Task: estimate the r2SCAN+rVV10 result for monoclinic BaCuAsSe3 [P2_1/m].
Answer: electrons per atom (filled shells, As 4p) 2.6, electrons per atom (filled shells, Se 4p) 4.8 and band centre from the valence band top (filled shells, Se 4p) -3.28 eV

Q: What does r²SCAN give for tetragonal Au8Ga [I4/mmm]?
A: The electrons per atom (filled shells, Au 5d) is 9.7, the band centre from the Fermi level (filled shells, Au 5d) is -4.51 eV, the electrons per atom (filled shells, Ga 4s) is 1.5, the band centre from the Fermi level (filled shells, Ga 4s) is -6.55 eV, the electrons per atom (filled shells, Ga 4p) is 2.4 and the band centre from the Fermi level (filled shells, Ga 4p) is -4.47 eV.

Task: estimate the r²SCAN result for orthorhombic YRu2AlC [Cmcm].
Answer: electrons per atom (filled shells, Y 4d) 1.9, band centre from the Fermi level (filled shells, Y 4d) -2.78 eV, electrons per atom (filled shells, Ru 4d) 7.3, band centre from the Fermi level (filled shells, Ru 4d) -2.78 eV, electrons per atom (filled shells, Al 3p) 2.1 and band centre from the Fermi level (filled shells, Al 3p) -2.88 eV

Q: What does r2SCAN+rVV10 give for orthorhombic C6H6 [Pbca]?
A: The electrons per atom (filled shells, C 2p) is 3.2, the band centre from the valence band top (filled shells, C 2p) is -4.22 eV, the electrons per atom (filled shells, H 1s) is 0.7 and the band centre from the valence band top (filled shells, H 1s) is -4.97 eV.

Q: What does r²SCAN give for Hf7As2P2 [Imm2]?
A: The electrons per atom (filled shells, Hf 5d) is 3.2, the band centre from the Fermi level (filled shells, Hf 5d) is -2.35 eV, the electrons per atom (filled shells, As 4s) is 1.4, the band centre from the Fermi level (filled shells, As 4s) is -11.92 eV, the electrons per atom (filled shells, As 4p) is 3.7 and the band centre from the Fermi level (filled shells, As 4p) is -4.00 eV.

Q: What does r²SCAN give for hexagonal MnV4S8 [P6_3/mmc]?
A: The electrons per atom (filled shells, Mn 3d) is 5.3, the band centre from the valence band top (filled shells, Mn 3d) is -3.19 eV, the electrons per atom (filled shells, V 3d) is 3.9, the band centre from the valence band top (filled shells, V 3d) is -2.34 eV, the electrons per atom (filled shells, S 3p) is 4.5 and the band centre from the valence band top (filled shells, S 3p) is -3.59 eV.

Q: What does r²SCAN give for tetragonal TiAu3Zn2 [P4/mmm]?
A: The electrons per atom (filled shells, Ti 3d) is 2.9, the band centre from the Fermi level (filled shells, Ti 3d) is -1.83 eV, the electrons per atom (filled shells, Au 5d) is 9.7, the band centre from the Fermi level (filled shells, Au 5d) is -5.12 eV, the electrons per atom (filled shells, Zn 3d) is 10 and the band centre from the Fermi level (filled shells, Zn 3d) is -7.84 eV.

Task: estimate the r²SCAN result for SrCu2GeS4 [C2].
Answer: electrons per atom (filled shells, Cu 3d) 9.8, band centre from the valence band top (filled shells, Cu 3d) -2.01 eV, electrons per atom (filled shells, Ge 4s) 1.2, band centre from the valence band top (filled shells, Ge 4s) -10.99 eV, electrons per atom (filled shells, Ge 4p) 2.2 and electrons per atom (filled shells, S 3p) 4.9

Q: What does r2SCAN+rVV10 give for monoclinic C5HBrClN3S [P2_1/c]?
A: The electrons per atom (filled shells, S 3p) is 3.1, the band centre from the valence band top (filled shells, S 3p) is -4.25 eV, the electrons per atom (filled shells, Br 4p) is 5.0, the band centre from the valence band top (filled shells, Br 4p) is -2.19 eV, the electrons per atom (filled shells, Cl 3p) is 5.0 and the band centre from the valence band top (filled shells, Cl 3p) is -3.12 eV.

Q: What does r²SCAN give for orthorhombic ordered CeGa0.5Al2.5 [Amm2]?
A: The electrons per atom (filled shells, Ga 4p) is 2.0, the band centre from the Fermi level (filled shells, Ga 4p) is -2.80 eV, the electrons per atom (filled shells, Al 3p) is 2.0 and the band centre from the Fermi level (filled shells, Al 3p) is -2.83 eV.

Task: estimate the r²SCAN result for hexagonal GaZr4N2S [P-6m2].
Answer: electrons per atom (filled shells, Ga 4s) 1.2, band centre from the Fermi level (filled shells, Ga 4s) -6.24 eV, electrons per atom (filled shells, Ga 4p) 2.2, band centre from the Fermi level (filled shells, Ga 4p) -2.38 eV, electrons per atom (filled shells, Zr 4d) 2.7 and band centre from the Fermi level (filled shells, Zr 4d) -3.35 eV

Task: estimate the r2SCAN+U result for MnIn2OsO8 [Cmmm].
Answer: electrons per atom (filled shells, Os 5d) 4.8, band centre from the valence band top (filled shells, Os 5d) -6.07 eV, electrons per atom (filled shells, O 2p) 4.9 and band centre from the valence band top (filled shells, O 2p) -3.39 eV

Q: What does r²SCAN give for hexagonal CaLaPd4Ge2 [P-6m2]?
A: The electrons per atom (filled shells, Ge 4s) is 1.5, the band centre from the Fermi level (filled shells, Ge 4s) is -9.02 eV, the electrons per atom (filled shells, Ge 4p) is 3.1 and the band centre from the Fermi level (filled shells, Ge 4p) is -3.13 eV.

Task: estimate the r²SCAN result for tetragonal BaNiPdGe2 [I-4m2].
Answer: electrons per atom (filled shells, Ge 4s) 1.6, band centre from the Fermi level (filled shells, Ge 4s) -8.70 eV, electrons per atom (filled shells, Ge 4p) 3.2 and band centre from the Fermi level (filled shells, Ge 4p) -2.89 eV

Task: estimate the r²SCAN result for hexagonal DyPt4In4 [P6_3/mmc].
Answer: electrons per atom (filled shells, In 5p) 2.0 and band centre from the Fermi level (filled shells, In 5p) -3.72 eV

Task: estimate the r2SCAN+rVV10 result for trigonal AgCdInCl6 [P-31c].
Answer: electrons per atom (filled shells, Ag 4d) 9.9, band centre from the valence band top (filled shells, Ag 4d) -1.47 eV, electrons per atom (filled shells, Cd 4d) 10, band centre from the valence band top (filled shells, Cd 4d) -7.39 eV, electrons per atom (filled shells, In 5s) 0.8 and band centre from the valence band top (filled shells, In 5s) -7.09 eV